Formula  Symmetry  Case  Method  Remark  Result
rhombohedral ZrTa₆C₇  R3̄m, No. 166  (0001)-plane biaxial strain: +0.75%  DFT-PBEsol  -  density of states N(E) averaged over approximately E_F ± 0.4 eV 0.298 states/eV per atom; E_strain 2.442 meV/atom; half-trace of the in-plane stress tensor (compression negative) 4.635 GPa
La5AgPb3  P63/mcm  -  DFT (r2SCAN)  -  density of states N(E) averaged over approximately E_F ± 0.4 eV 0.858 states/eV per atom
Hf4ZrNbN6  P3m1  -3% biaxial strain in the (0001) plane  DFT-PBE  -  density of states N(E) averaged over approximately E_F ± 0.4 eV 0.310 states/eV per atom; E_strain 32.29 meV/atom; half-trace of the in-plane stress tensor (compression negative) -15.48 GPa
RbOs₂O₆ β-pyrochlore  -  (001)-plane biaxial strain: +2%  DFT-PBEsol  -  density of states N(E) averaged over approximately E_F ± 0.4 eV 0.611 states/eV per atom; E_strain 8.483 meV/atom; half-trace of the in-plane stress tensor (compression negative) 4.714 GPa
monoclinic Zr₂TiN₃  P2₁/m, No. 11  (010)-plane biaxial strain: -1%  DFT (r2SCAN)  -  density of states N(E) averaged over approximately E_F ± 0.4 eV 0.346 states/eV per atom
monoclinic HfTi₅N₆  P2/m, No. 10  (001)-plane biaxial strain: -3.6%  DFT (LDA)  -  density of states N(E) averaged over approximately E_F ± 0.4 eV 0.367 states/eV per atom
Mn3CoNi8  P4/mmm  +2.25% shear strain between [001] and [100]  DFT (LDA)  -  density of states N(E) averaged over approximately E_F ± 0.4 eV 1.199 states/eV per atom; spin polarization near E_F 30.74 %; maximum local spin moment 2.693 μB; E_strain 2.511 meV/atom; τ 3.535 GPa
hexagonal Fe₇Ge₄  P6̄m2, No. 187  (112̄0)-plane biaxial strain: -1%  DFT-PBE  -  density of states N(E) averaged over approximately E_F ± 0.4 eV 0.836 states/eV per atom; spin polarization near E_F -32.58 %; maximum local spin moment 2.320 μB; E_strain 2.015 meV/atom; half-trace of the in-plane stress tensor (compression negative) -2.614 GPa
PdCoSi4  R-3m  at 16 GPa  LAK  doubtful: it relaxed to a cell whose proportions differ from the given one's by over 8%  density of states N(E) averaged over approximately E_F ± 0.4 eV 0.207 states/eV per atom
tetragonal ZrMn₄Al₈  I4/mmm, No. 139  at 4 GPa  DFT-PBEsol  -  density of states N(E) averaged over approximately E_F ± 0.4 eV 0.634 states/eV per atom
trigonal Pb₂Si₄C₃Ge₃  P3m1, No. 156  with the lattice vectors of Sn₂Si₄C₃Ge₃  PBE+SOC  -  density of states N(E) averaged over approximately E_F ± 0.4 eV 0.116 states/eV per atom
monoclinic TiMoN  C2, No. 5  -  DFT (LDA)  -  density of states N(E) averaged over approximately E_F ± 0.4 eV 0.650 states/eV per atom